| formula | space group | case | theory | remark | result | experiment |
|---|---|---|---|---|---|---|
| NaBiSSe | I4_1md, tetragonal | under biaxial strain of -0.5% in the (110) plane | DFT-PBEsol | doubtful: the k-points may have missed a band edge, or a crossing of bands | mean electron effective mass 0.13 electron masses | - |
| ZrHfO4 | P2_1/m, monoclinic | keeping the ZrTiO4 lattice | DFT-PBE | doubtful | hole mass (harmonic mean over directions) 1.622 m_e | - |
| Bi2Sb4Te9 | - | two-dimensional crystal, +1% equibiaxial in-plane strain | DFT-PBE | - | electron affinity 4.56 eV | - |
| V6AlAs | Pm-3 | - | DFT-PBE | - | formation energy -0.30 eV per atom | - |
| HfZr2SnO8 | Amm2, orthorhombic | under biaxial strain of +1% in the (010) plane | CHGNet 0.3.0 (machine-learned potential) | - | volume 11.8 Å³ per atom | - |
| Co2CuPtAl4 | P1, triclinic | - | DFT-r2SCAN | - | longest distance from Pt to its first shell of neighbours 2.988 Å | - |
| LaAgGa3 | I-4m2, tetragonal | - | PBE+D3 | - | calculated band gap 0.00 eV | - |
| Al2PSb | P3m1, trigonal | -1.5% uniaxial deformation along [11-20] | DFT (LDA) | without LO-TO splitting | highest zone-center phonon frequency 419 cm⁻¹ | - |
| W2MoSi6 | C222 | +2.4% uniaxial strain along [100] | PET-OMAD-S (machine-learned potential) | - | volume 13.5 Å³ per atom | - |
| germanium(II) sulfide (GeS) | - | two-dimensional crystal, +1% equibiaxial in-plane strain | CHGNet 0.3.0 (machine-learned potential) | without LO-TO splitting | highest zone-center phonon frequency 221 cm⁻¹ | - |
| TaSbO5 | I4mm | - | DFT-PBEsol | - | mean electron effective mass 0.92 electron masses | - |
| GeSi9 | Cm, monoclinic | - | PET-MAD-S 1.6 (machine-learned potential) | - | shear modulus (Hill average) 54.36 GPa; Young's modulus (Hill average) 134.6 GPa; Poisson's ratio (Hill average) 0.238; Vickers hardness (empirical estimate) 8.208 GPa; longitudinal speed of sound in a polycrystal 7.725 km/s; transverse speed of sound in a polycrystal 4.530 km/s | - |
| Ba2ZrTiO6 | P4/mmm, tetragonal | - | DFT-PBEsol | doubtful | mean electron effective mass 0.67 electron masses | - |
| MnHfPTe2 | - | two-dimensional crystal | DFT-PBE | doubtful | spin polarisation near the Fermi level 4.63 % | - |
| B4Sb2AsP | P-42m, tetragonal | - | PBE+D3(BJ) | doubtful: it includes the strain energy of another functional's geometry | formation energy 0.18 eV per atom | - |
| GePb7C7Sn | P3m1, trigonal | - | DFT-r2SCAN | doubtful | density of states within about 0.4 eV of the Fermi level 0.205 states/eV per atom | - |
| KTlIn2C2 | P-6m2, hexagonal | - | PET-MAD-S 1.6 (machine-learned potential) | - | formation energy 0.75 eV per atom | - |
| Ge2MoCrTe6 | - | two-dimensional crystal | DFT-PBEsol | - | electron affinity 4.83 eV | - |
| PdLi3 | Pm-3m, cubic | - | DFT-PBE | - | lowest optical phonon at the zone centre (negative if imaginary) 201.2 cm⁻¹ | - |
| β-quartz silicon dioxide | - | under biaxial strain of +1% in the (0001) plane | GLLB-SC | - | calculated band gap 9.55 eV | unstrained SiO2 (α-quartz, P3121): band gap = 8.9 eV |
| MnFe2Ni3 | P2/m, monoclinic | - | DFT-PBE | - | formation energy -0.03 eV per atom | - |
| inverse Heusler Mn2CoSi | - | - | DFT-PBE | doubtful | volume 11.1 Å³ per atom | - |
| Sc4In3N7 | R-3m, rhombohedral | R-3m-ordered, unlike-pair fraction 43% | PET-OMAD-S (machine-learned potential) | - | lowest optical phonon at the zone centre (negative if imaginary) 65.30 cm⁻¹ | - |
| CdZn2SSe2 | Cm, monoclinic | -0.5% uniaxial deformation along [100] | Stillinger-Weber (force field) | - | energy relative to the unstrained cell 0.178 meV/atom; uniaxial stress, positive in tension -0.498 GPa | - |
| PbAl2SnO6 | Fm-3m, cubic | - | PET-OMat-S (machine-learned potential) | - | volume 10.9 Å³ per atom | - |
| TaCo2Al | P4/mmm, tetragonal | - | DFT-PBE | - | formation energy -0.39 eV per atom | - |
| NbVSe4 | Cmmm, orthorhombic | - | MACE-MPA-0 (machine-learned potential) | not the ground state; without LO-TO splitting | highest zone-center phonon frequency 217 cm⁻¹ | - |
| ScAlN2 | R-3m, rhombohedral | (11-20) biaxial strain, ε∥ = +2%, ε⊥ = 0 | PET-OMat-S (machine-learned potential) | - | lowest optical phonon at the zone centre (negative if imaginary) 173.4 cm⁻¹ | - |
| cadmium diarsenate (Cd2As2O7) | C2/m, monoclinic | keeping the Mg2As2O7 lattice | DFT-PBEsol | - | mean electron effective mass 0.31 electron masses | - |
| 2H-tungsten telluride | - | - | rev-vdW-DF2 | doubtful | hole mass (harmonic mean over directions) 0.484 m_e | - |
| NaNbS2 | P6_3/mmc, hexagonal | under biaxial strain of -1.5% in the (0001) plane | HSE06@PBE | - | calculated smallest direct gap 1.861 eV | - |
| TiTaRuCo | P4mm, tetragonal | (110) biaxial strain, ε∥ = +3%, ε⊥ = 0 | MACE-MPA-0 (machine-learned potential) | - | energy relative to the unstrained cell 33.41 meV/atom; mean in-plane stress, positive in tension 11.41 GPa | - |